First-principles data

Formula, Symmetry, Theory, Result
Sr₂H₂Te, I4/mmm, r2SCAN+rVV10, "indirect-exciton binding energy E_b with phonon screening included 0.0571 eV; E_b (lowest exciton, electronic + ionic screening) 0.0571 eV; radius a_X of the lowest-lying exciton (lattice polarisation included) 11.7 Å; relative reduction in binding energy of the lowest exciton (direct or indirect) due to ionic screening 60 %; phonon energy at which the cumulative ionic screening reaches 90% of its total 122 meV"
S, R3̄, r2SCAN+rVV10, "indirect-exciton binding energy E_b with phonon screening included 0.3396 eV; E_b (lowest exciton, electronic + ionic screening) 0.3396 eV; radius a_X of the lowest-lying exciton (lattice polarisation included) 4.0 Å; phonon energy at which the cumulative ionic screening reaches 90% of its total 57 meV; relative reduction in binding energy of the lowest exciton (direct or indirect) due to ionic screening 2 %"